Computed values

compound  symmetry  case  method  lowest zone-centre optic mode frequency (negative when imaginary) [cm-1]
stannite ZnCu2GeS4  -  (001) biaxial strain, ε = -1.5%  CHGNet 0.3.0 (machine-learned potential)  54.57
Hf3SSe2Te3  #156  (0001) biaxial strain, ε = -3%  rVV10  17.98
NiRh5  #123  +1% uniaxial strain parallel to [001]  MACE-MPA-0 (machine-learned potential)  92.30
InLaSeS  #6  -  r²SCAN  57.42
Hg4Cd2STe5  #156  +1% uniaxial strain parallel to [1-100]  GGA-PBEsol  14.81
Pt2HfS2Se4  #12  -  rVV10  -36.89
PbMn4Ca2Ge3  #38  in the unit cell of Ba2Mn4PbGe3  GGA-PBEsol  54.54
CaNiAsN  P4/nmm  -  PET-OMat-S (machine-learned potential)  119.2